First-principles data

r2SCAN on HSE06 geometries run on tetragonal SrTiO3 in #140, complex of a scandium substitutional on titanium and a sodium substitutional on strontium, charge state -1, total spin 1/2, approximate point group C1 (remark: this charge is never the stable one; some of the distortion may be the host's own) finished: net spin magnetization summed over all Na sites = 0.00 electrons, net spin magnetization summed over all O sites = 1.09 electrons, net spin magnetization summed over all Sc sites = 0.00 electrons, net spin magnetization summed over all Sr sites = -0.01 electrons, net spin magnetization summed over all Ti sites = -0.07 electrons